Calculated properties

We ran HSE06 hybrid DFT on W2NbB2 (space group P4/mbm) (remark: without LO-TO splitting) and found that its top zone-centre optical mode is 607 cm-1.
When PtAu2 (space group C2/m) is calculated with r2SCAN meta-GGA, the mean distance between the platinum site and the 12 closest atoms is 2.865 Å.
When Zn4SSe3 (space group P-4m2) is calculated with GGA-PBEsol, the average volume per atom is 21.6 Å³ per atom.
We ran SevenNet-0 (machine-learned potential) on Ta3V2N5 (space group P-6m2) (remark: without LO-TO splitting) and found that its top zone-centre optical mode is 567 cm-1.